- Ag2Al2Se2TeS (P1): DFT-r2SCAN lowest zone-centre optic mode frequency (negative when imaginary) 25.40 cm⁻¹, mean clamped-ion dielectric constant 6.300, zero-frequency electronic refractive index (directional average) 2.510